Simulation summary

Formula & Space group & Theory & E$_{form}$ [eV/atom] & observed \\
\hline
hexagonal AlBe$_{4}$Pt & P$\bar{6}$m2 & r²SCAN & -0.35 & - \\
Rb4Au3Br & Cmcm & r²SCAN & -0.73 & - \\
orthorhombic F$_{4}$KNaNb$_{2}$O$_{4}$ & Pnma & r2SCANh & -3.10 & - \\
PtGa2V2Te7 & P3m1 & r2SCAN+D4 & -0.45 & - \\
2H-copper scandium oxide & P6$_{3}$/mmc & r2SCAN+rVV10 & -2.62 & - \\
rhombohedral AgSbTe$_{2}$ (silver antimony telluride) & R3m & r2SCAN+rVV10 & -0.04 & AgSbTe2 (Fm-3m): formation enthalpy = -44.5 kJ/mol, or -0.115 eV/atom (298 K, EMF) \\
orthorhombic CdCuMnO$_{6}$Pt & Pmma & r2SCAN+rVV10 & -1.28 & - \\
monoclinic SSe$_{2}$ & C2 & r²SCAN & 0.02 & - \\
hexagonal BeScSi & P6$_{3}$/mmc & r2SCAN+rVV10 & -0.64 & - \\
cubic LiLuSi & F$\bar{4}$3m & r²SCAN & -0.32 & - \\
triclinic CuO$_{7}$Pt$_{2}$Ti & P$\bar{1}$ & r2SCAN+U & -1.39 & - \\
monoclinic CuInS$_{4}$Sn$_{2}$ & P2$_{1}$ & r2SCAN+rVV10 & -0.50 & - \\